Computed values

* β-Si3N4(0001) with 6.0 Si-H/nm² and 6.0 NH/nm², reaction Si-H* + RuO4 → Si-(RuO4·H)*, 1.50 nm² cell, gas at 10 Pa: transition-state theory on r²SCAN+rVV10 (remark: this method missed its lab check on sticking probabilities; an electron probably moves on adsorption) common logarithm of the net per-site reaction rate in s⁻¹ at 150 °C, competition from other reactions ignored 2.9, common logarithm of the net per-site reaction rate in s⁻¹ at 250 °C, competition from other reactions ignored 2.5, common logarithm of the net per-site reaction rate in s⁻¹ at 350 °C, competition from other reactions ignored 2.3, common logarithm of the net per-site reaction rate in s⁻¹ at 450 °C, competition from other reactions ignored 2.2
* bare (111) face of copper, reaction Hf(MeCp)2Me(OMe) → Hf(MeCp)2(OMe)* + Me* (Hf(MeCp)2Me(OMe) = methoxo(methyl)bis(methylcyclopentadienyl)hafnium) at a full inhibitor layer of ethanol (bound by EtOH → C2H5O* + ½ H2; 4.7 per nm²), 1.48 nm² cell, gas at 10 Pa: transition-state theory on rev-vdW-DF2//r²SCAN+rVV10 (remark: not checked against measurements; a product has no bond to the surface, and might desorb; no saddle was found; the inhibitors move aside, over an unknown barrier; the product can fall back, so it assumes a further step that takes 1 s; the products lie above the transition state; with estimated vibrations) common logarithm of the net per-site reaction rate in s⁻¹ at 150 °C, competition from other reactions ignored -26.9, common logarithm of the net per-site reaction rate in s⁻¹ at 250 °C, competition from other reactions ignored -24.7, common logarithm of the net per-site reaction rate in s⁻¹ at 350 °C, competition from other reactions ignored -23.1
* bare (110) face of molybdenum, reaction MoO2Cl2 → MoO2Cl* + Cl* at a full inhibitor layer of CF3COOH (bound by CF3COOH → C2OF3* + O* + ½ H2; 3.9 per nm²), less one molecule per cell,, 1.54 nm² cell, gas at 10 Pa: transition-state theory on rev-vdW-DF2//r²SCAN+rVV10 (remark: not checked against measurements; no saddle was found; the product can fall back, so it assumes a further step that takes 1 s; the products lie above the transition state; with estimated vibrations) common logarithm of the net per-site reaction rate in s⁻¹ at 250 °C, competition from other reactions ignored -5.1, common logarithm of the net per-site reaction rate in s⁻¹ at 400 °C, competition from other reactions ignored -4.9, common logarithm of the net per-site reaction rate in s⁻¹ at 550 °C, competition from other reactions ignored -6.5
* bare W(110), reaction HfCp(NMe2)3 → Hf(C5H5)(NMe2)2* + NMe2* (HfCp(NMe2)3 = (cyclopentadienyl)tris(dimethylamido)hafnium) at a full inhibitor layer of isopropanol (bound by iPrOH → C3H7O* + ½ H2; 4.0 per nm²), less one molecule per cell,, 1.48 nm² cell, gas at 10 Pa: transition-state theory on rev-vdW-DF2//r²SCAN+rVV10 (remark: not checked against measurements; a product has no bond to the surface, and might desorb; an unconfirmed saddle; the inhibitors move aside, over an unknown barrier; the product can fall back, so it assumes a further step that takes 1 s; with estimated vibrations) common logarithm of the net per-site reaction rate in s⁻¹ at 150 °C, competition from other reactions ignored -30.8, common logarithm of the net per-site reaction rate in s⁻¹ at 250 °C, competition from other reactions ignored -28.6, common logarithm of the net per-site reaction rate in s⁻¹ at 350 °C, competition from other reactions ignored -27.2